Simulation summary

Pt₃FeV₂ (Cmmm), (010) facet, 22.6 Å film; r2SCAN (remark: not the ground state; doubtful: the cells may be in different spin or electronic states, so their differences needn't come from the stated change); work function 4.66 eV
BiAlO₄ (Cmmm); r2SCAN+rVV10; computed band gap 0.26 eV
Zn₂TiMg, (110) slab, about 9 Å thick, with Cd for the outermost Mg; PBEsol; mean NN distance 2.680 Å; out-of-plane distance between the outermost atoms 7.078 Å; nearest-neighbour separation between a substitutional atom and the host film 2.760 Å
SnAuScS₂Se (Cmcm), Cl(Se), 1 in 6; r2SCAN (remark: doubtful); energy of substitution -0.48 eV